{"compound": "Mg2LuWO6", "space_group": "R3", "method": "DFT (PBEsol)", "formation enthalpy [eV/atom]": -2.71}
{"compound": "monoclinic IrNiCu2", "space_group": "C2/m", "method": "hybrid DFT (HSE06)", "formation enthalpy [eV/atom]": 0.10}
{"compound": "tetragonal YCuC", "space_group": "P4_2/mmc", "method": "PET-OMat-S (machine-learned potential)", "formation enthalpy [eV/atom]": -0.22}
{"compound": "hexagonal Ti4AlC2Se", "space_group": "P-6m2", "method": "RPA@r2SCAN", "formation enthalpy [eV/atom]": -0.93}